We ran r2SCAN on ordered Sr<sub>0.75</sub>Ca<sub>0.25</sub>O(110) surface (Pm-3m, no. 221) and found that its E<sub>surf</sub> is 0.9 J/m2.
We ran r2SCAN on stannite Ag<sub>2</sub>CdSnS<sub>4</sub>(001) surface and found that its E<sub>surf</sub> is 0.3 J/m2.
We ran r2SCAN on the (11-21) facet of GdMgGa intermetallic (P-62m, no. 189) and found that its E<sub>surf</sub> is 1.1 J/m2.
When the (101) facet of copper cadmium gallium telluride CuCd<sub>2</sub>GaTe<sub>4</sub> (I-4, no. 82) is calculated with r2SCAN, the E<sub>surf</sub> is 0.4 J/m2.
We ran r2SCAN on the (311) facet of neodymium palladium oxide Nd<sub>2</sub>PdO<sub>4</sub> (Cmce, no. 64) and found that its E<sub>surf</sub> is 1.2 J/m2.
When the (10-17) facet of barium copper phosphide BaCu<sub>4</sub>P<sub>2</sub> (R-3m, no. 166) is calculated with r2SCAN, the E<sub>surf</sub> is 0.8 J/m2.
We ran r2SCAN on the (110) surface of Ni2TiO4 (P4122) and found that its E<sub>surf</sub> is 1.1 J/m2.
When Rb<sub>3</sub>NbTe<sub>2</sub>Se<sub>2</sub>(101) surface (Fmm2, no. 42) is calculated with r2SCAN+rVV10, the E<sub>surf</sub> is 0.3 J/m2.
When cinnabar-type mercuric selenide(10-10) surface (P3<sub>2</sub>21, no. 154) is calculated with r2SCAN, the E<sub>surf</sub> is 0.1 J/m2.
We ran r2SCAN+rVV10 on half-Heusler LiMgP(331) surface and found that its E<sub>surf</sub> is 0.9 J/m2.
When the (110) surface of Mo3Zn2N (P4132) is calculated with r2SCAN+rVV10, the E<sub>surf</sub> is 2.6 J/m2.
We ran r2SCAN on the (001) facet of bismuth thorium telluride BiThTe (P4/nmm, no. 129) and found that its E<sub>surf</sub> is 0.4 J/m2.
We ran r2SCAN+rVV10 on the (100) surface of Hg7In32IrSe24 (P1) and found that its E<sub>surf</sub> is 0.4 J/m2.
We ran r2SCAN on the (102) facet of niobium tungsten silicide Nb<sub>4</sub>WSi<sub>3</sub> (I4/mcm, no. 140) and found that its E<sub>surf</sub> is 2.5 J/m2.
We ran r2SCAN on the (112) surface of TiSb2 (I4/mcm) and found that its E<sub>surf</sub> is 0.8 J/m2.
We ran r2SCAN on the (001) facet of barium magnesium oxide BaMg<sub>2</sub>O<sub>3</sub> (Immm, no. 71) and found that its E<sub>surf</sub> is 0.9 J/m2.
We ran r2SCAN on cubic Laves phase YIr<sub>2</sub>(311) surface and found that its E<sub>surf</sub> is 2.1 J/m2.
When the (015) facet of molybdenum manganese boride MoMn<sub>2</sub>B<sub>4</sub> (Immm, no. 71) is calculated with r2SCAN, the E<sub>surf</sub> is 2.2 J/m2.
We ran r2SCAN on the (100) facet of calcium palladium germanide CaPd<sub>5</sub>Ge<sub>2</sub> (Immm, no. 71) and found that its E<sub>surf</sub> is 1.2 J/m2.
We ran r2SCAN on Ba<sub>7</sub>Sn(BO<sub>3</sub>)<sub>6</sub>(11-20) surface (R-3, no. 148) (remark: may be polar) and found that its E<sub>surf</sub> is 1.1 J/m2.
We ran r2SCAN on the (100) facet of TcPdAl<sub>2</sub> intermetallic (P4/mmm, no. 123) and found that its E<sub>surf</sub> is 2.2 J/m2.
When the (001) facet of dysprosium scandium sulfide Dy<sub>3</sub>Sc<sub>2</sub>S<sub>7</sub> (C2/m, no. 12) is calculated with r2SCAN, the E<sub>surf</sub> is 0.7 J/m2.
When sodium bromite(011) surface (P2<sub>1</sub>/c, no. 14) is calculated with r2SCAN, the E<sub>surf</sub> is 0.0 J/m2.
When the (123) surface of MgIn16Ge7Te32 (I-4) is calculated with r2SCAN (remark: perhaps lowered by a distortion), the E<sub>surf</sub> is 0.2 J/m2.